Computed values

CsClO3 (No. 160)
functional: r2SCAN meta-GGA
density: 3.66 g/cm³
energy above competing phases: 90 meV/atom
cohesive energy: 2.93 eV/atom
measured: density = 3.57 g/cm³ (hexagonal, 298 K)